[r2SCAN on HSE06 geometries] MgO (Fm-3m), Ti on Mg's site next to a vacancy of O, charge -1, spin 3/2, about C4v symmetry, nucleus: Ti with 5 O at 2.23 to 2.36 Å, part of the defect and with the most spin (remark: not checked against measurements): quadrupole coupling eQVzz/h of ⁴⁷Ti = 18.0 MHz
[HSE06 hybrid DFT] rutile titanium dioxide, Mn-on-Ti substitution (Mn_Ti), charge -1, spin 2, about D2h symmetry, nucleus: Ti with 6 O at 1.89 to 2.00 Å, 2.9 Å from the atom with the most spin, mean of 2 alike (remark: not checked against measurements): quadrupole coupling eQVzz/h of ⁴⁷Ti = -21.8 MHz, field-gradient asymmetry η = 0.65
[r2SCAN on HSE06 geometries] antiferrodistortive strontium titanate, Ag-on-Ti substitution (Ag_Ti), charge 0, spin 1/2, about C1 symmetry, nucleus: Ti with 6 O at 1.87 to 2.05 Å, 3.96 Å from the atom with the most spin, mean of 2 alike (remark: not checked against measurements; this charge is never the stable one; some of the distortion may be the host's own): quadrupole coupling eQVzz/h of ⁴⁷Ti = -21.0 MHz